orthorhombic Al$_{12}$RhIr$_{3}$ [Imm2] by DFT (LDA) => mean density of states in a window of roughly ±0.4 eV centred on E$_{F}$ 0.227 states/eV per atom
Sc2PdCuAl4 [Amm2] by DFT-HSE06 => mean density of states in a window of roughly ±0.4 eV centred on E$_{F}$ 0.255 states/eV per atom
orthorhombic PdNi$_{5}$Si$_{3}$ [Amm2] by DFT-r2SCAN => mean density of states in a window of roughly ±0.4 eV centred on E$_{F}$ 0.333 states/eV per atom
orthorhombic NiFeB [Pnma] by DFT-HSE06 => mean density of states in a window of roughly ±0.4 eV centred on E$_{F}$ 0.171 states/eV per atom, spin polarization near E$_{F}$ -17.36 %, maximum atom-resolved spin moment 3.107 μB
rhombohedral Ti$_{2}$Hf$_{3}$C$_{2}$N$_{3}$ [R$\bar{3}$m], neutral antisite Ti on the Hf sublattice (next to 6 C), cell size N$_{atoms}$ = 40 by DFT-r2SCAN => mean density of states in a window of roughly ±0.4 eV centred on E$_{F}$ 0.292 states/eV per atom
cubic perovskite strontium ferrate(IV) [Pm$\bar{3}$m], Ge-on-Fe substitution, Ge doping level: 25% by DFT-PBEsol => mean density of states in a window of roughly ±0.4 eV centred on E$_{F}$ 0.274 states/eV per atom, spin polarization near E$_{F}$ -31.66 %, net μ$_{spin}$ per cell 10.44 μB, maximum atom-resolved spin moment 2.741 μB
tetragonal InAg$_{2}$MgBa [I$\bar{4}$m2] by r²SCAN+SOC => mean density of states in a window of roughly ±0.4 eV centred on E$_{F}$ 0.550 states/eV per atom
tetragonal ordered Mg$_{0.25}$Zn$_{0.75}$Pd [P4/mmm] by DFT-r2SCAN => mean density of states in a window of roughly ±0.4 eV centred on E$_{F}$ 0.236 states/eV per atom